Simulation summary

Task: estimate the r2SCAN result for Na2PtS2 [Immm, no. 71].
Answer: formation energy -1.03 eV per atom

Q: What does PET-OMAD-S (machine-learned potential) give for Ti4NiPt3Ge4 [P-43m, no. 215]?
A: The bulk modulus is 156 GPa.

Task: estimate the PBEsol result for LaHf2Ni [P4/mmm, no. 123] (remark: without LO-TO splitting).
Answer: highest zone-center phonon frequency 156 cm⁻¹

Q: What does r2SCAN+SOC give for Sb3Se2 [R-3m, no. 166] (on the lattice of Sb3Te2)?
A: The density of states within about 0.2 eV of the Fermi level is 0.773 states/eV per atom.

Q: What does HSE06 give for Mg2ScPd [F-43m]?
A: The volume is 18.9 Å³ per atom.

Q: What does r2SCAN give for HfPt2Ga [P6_3/mmc, no. 194]?
A: The volume is 17.0 Å³ per atom.

Q: What does PBEsol give for Eu2FeH6 [Fm-3m, no. 225] (-1% biaxial strain in the (001) plane)?
A: The net magnetic moment is 1.56 μB per atom.

Q: What does SevenNet-l3i5+D3(BJ) (machine-learned potential) give for ordered Zn0.5Hg0.5Se [P3m1, no. 156] (remark: without LO-TO splitting)?
A: The highest zone-center phonon frequency is 208 cm⁻¹.

Q: What does PET-OMat-S (machine-learned potential) give for Ta3Cr5 [P4/mmm]?
A: The volume is 14.1 Å³ per atom.

Task: estimate the PET-OMAD-S (machine-learned potential) result for Zr2RuRh [Fm-3m] (remark: without LO-TO splitting).
Answer: highest zone-center phonon frequency 212 cm⁻¹

Q: What does HSE06 give for V4NiZn [P4/mmm, no. 123]?
A: The density of states within about 0.4 eV of the Fermi level is 0.621 states/eV per atom.

Q: What does AM05 give for TaCo2B2 [I4/mmm, no. 139] (-2.25% biaxial strain in the (110) plane)?
A: The density of states within about 0.2 eV of the Fermi level is 0.548 states/eV per atom, the energy relative to the unstrained cell is 22.65 meV/atom and the mean in-plane stress, positive in tension is -17.75 GPa.

Task: estimate the PBEsol+D3(BJ) result for BaZnAsI [R-3m, no. 166].
Answer: volume 29.4 Å³ per atom

Task: estimate the HSE06 result for AgAl5 [P4/mmm, no. 123].
Answer: density of states within about 0.2 eV of the Fermi level 0.322 states/eV per atom

Q: What does PET-OMAD-S (machine-learned potential) give for Rb2SrMgSb2 [P-4m2]?
A: The bulk modulus is 19 GPa.

Task: estimate the HSE06 result for Zn3CdSSe2Te [P1] (-0.8% uniaxial strain along [001]).
Answer: calculated smallest direct gap 2.020 eV